First-principles data

Crystal; Space group; System; Functional; Remark; Result
diamond (carbon); -; substitutional Mg, net charge: +1, unpaired electrons: 3, free-carrier scattering omitted; r2SCAN + T-matrix and Boltzmann transport; "this method missed its lab check on dopants that give free carriers; leaves out scattering by the defect's spin or reorientation"; "threshold defect concentration (lowering the lattice thermal conductivity at 300 K by 10%) 1.7e+18 cm⁻³; threshold defect concentration (lowering the lattice thermal conductivity at 300 K by 50%) 2.5e+19 cm⁻³"
alpha-alumina; #167; substitutional Be on the Al site, -1 charge state, Be relaxed off-center, excluding scattering by free carriers, orientationally averaged; PBEsol (partly with r2SCAN force constants) + T-matrix and Boltzmann transport; "the same calculation in r2SCAN missed its lab check on dopants that give free carriers; the defect's scattering is probably a little low"; threshold defect concentration (lowering the lattice thermal conductivity at 300 K by 10%) 6.8e+19 cm⁻³
4H-silicon carbide; -; substitutional Cl on the C site, polytype 4H, site C_h, q = +3, carrier scattering excluded, direction-averaged; PBEsol (partly with r2SCAN force constants) + T-matrix and Boltzmann transport; "the same calculation in r2SCAN missed its lab check on dopants that give free carriers; the defect's scattering is probably a little low; from a small supercell, whose images affect the defect strongly"; "threshold defect concentration (lowering the lattice thermal conductivity at 300 K by 10%) 5.5e+18 cm⁻³; threshold defect concentration (lowering the lattice thermal conductivity at 300 K by 50%) 1e+20 cm⁻³"
wurtzite AlN; P63mc; H on N's site, charge -1, 1 unpaired electron, H relaxed off the site, like an interstitial beside a vacancy, no free-carrier scattering, averaged over directions; r2SCAN + T-matrix and Boltzmann transport; "this method missed its lab check on dopants that give free carriers; the defect's scattering is probably a little low; leaves out scattering by the defect's spin or reorientation; the change in the bonds probably reaches beyond the atoms calculated"; "threshold defect concentration (lowering the lattice thermal conductivity at 300 K by 10%) 2.1e+18 cm⁻³; threshold defect concentration (lowering the lattice thermal conductivity at 300 K by 50%) 3.3e+19 cm⁻³"
zinc-blende Ge0.5Si0.5; -; substitutional C on the Ge site, ordered model, charge q = 0; r2SCAN + T-matrix and Boltzmann transport; "this method missed its lab check; the real, disordered material conducts heat much less well"; "threshold defect concentration (lowering the lattice thermal conductivity at 300 K by 10%) 1.1e+19 cm⁻³; threshold defect concentration (lowering the lattice thermal conductivity at 300 K by 50%) 1.6e+20 cm⁻³"
wurtzite BeO; P63mc; P on Be's site, charge +3, no free-carrier scattering, averaged over directions; r2SCAN + T-matrix and Boltzmann transport; "this method missed its lab check on dopants that give free carriers; the defect's scattering is probably a little low"; "threshold defect concentration (lowering the lattice thermal conductivity at 300 K by 10%) 5e+18 cm⁻³; threshold defect concentration (lowering the lattice thermal conductivity at 300 K by 50%) 5.9e+19 cm⁻³"
zinc-blende gallium antimonide; -; substitutional Te on the Sb site, defect charge +1, carrier-phonon scattering not included; HSE06 (partly with r2SCAN force constants) + T-matrix and Boltzmann transport; "the same calculation in r2SCAN missed its lab check on dopants that give free carriers; the defect's scattering is probably a little low"; threshold defect concentration (lowering the lattice thermal conductivity at 300 K by 10%) 8.8e+19 cm⁻³
cubic indium arsenide; #216; substitutional Zr on the In site, defect charge +1, carrier-phonon scattering not included; HSE06 (partly with r2SCAN force constants) + T-matrix and Boltzmann transport; "the same calculation in r2SCAN missed its lab check on dopants that give free carriers; the defect's scattering is probably a little low"; "threshold defect concentration (lowering the lattice thermal conductivity at 300 K by 10%) 1.3e+19 cm⁻³; threshold defect concentration (lowering the lattice thermal conductivity at 300 K by 50%) 2.1e+20 cm⁻³"
diamond cubic silicon; #227; interstitial C, electrically neutral; r2SCAN + T-matrix and Boltzmann transport; "this method missed its lab check; rough, as its electronic state depends on the k-points; rough, as an atom is too loosely held to be harmonic"; "threshold defect concentration (lowering the lattice thermal conductivity at 300 K by 10%) 3.1e+18 cm⁻³; threshold defect concentration (lowering the lattice thermal conductivity at 300 K by 50%) 6e+19 cm⁻³"
zinc-blende aluminum phosphide; -; vacant P lattice site, defect charge +3, carrier-phonon scattering not included; HSE06 (partly with r2SCAN force constants) + T-matrix and Boltzmann transport; "the same calculation in r2SCAN missed its lab check on dopants that give free carriers; the defect's scattering is probably a little low; a lower structure may have been missed; this charge state may not be the stable one"; "threshold defect concentration (lowering the lattice thermal conductivity at 300 K by 10%) 3.4e+18 cm⁻³; threshold defect concentration (lowering the lattice thermal conductivity at 300 K by 50%) 4.2e+19 cm⁻³"
boron nitride; #216; interstitial Ni, net charge: +2, unpaired electrons: 2, free-carrier scattering omitted; r2SCAN + T-matrix and Boltzmann transport; "this method missed its lab check on dopants that give free carriers; the defect's scattering is probably a little low; leaves out scattering by the defect's spin or reorientation; rough, as a distortion around the defect is nearly unstable"; "threshold defect concentration (lowering the lattice thermal conductivity at 300 K by 10%) 1.8e+18 cm⁻³; threshold defect concentration (lowering the lattice thermal conductivity at 300 K by 50%) 3e+19 cm⁻³"
zinc-blende gallium arsenide; #216; substitutional Sn on the Ga site, defect charge +1, carrier-phonon scattering not included; PBEsol (partly with r2SCAN force constants) + T-matrix and Boltzmann transport; "the same calculation in r2SCAN missed its lab check on dopants that give free carriers; the defect's scattering is probably a little low"; "threshold defect concentration (lowering the lattice thermal conductivity at 300 K by 10%) 4.5e+19 cm⁻³; threshold defect concentration (lowering the lattice thermal conductivity at 300 K by 50%) 8.6e+20 cm⁻³"